NiMnS2 (R3m)
functional: r2SCAN+rVV10
magnetization M: 0.8 μB/atom

Li2FeGaO4 (P2/m)
functional: r2SCAN+U
magnetization M: 0.0 μB/atom

Tl2ZnSnSe4 (I-42m)
functional: r2SCAN+rVV10
magnetization M: 0.0 μB/atom

monoclinic Fe₉Si₃O₁₆ (C2)
functional: r2SCAN meta-GGA
magnetization M: 1.0 μB/atom

TlCuS (Pnma)
functional: r2SCAN+rVV10
magnetization M: 0.0 μB/atom

orthorhombic Cd₂OS (Pmc2₁)
functional: HSE06 hybrid DFT
magnetization M: 0.0 μB/atom

orthorhombic sodium titanium chloride NaTiCl₄ (Fmmm)
functional: r2SCAN meta-GGA
magnetization M: 0.0 μB/atom

LaAgTiO4 (P4/nmm)
functional: HSE06 hybrid DFT
magnetization M: 0.0 μB/atom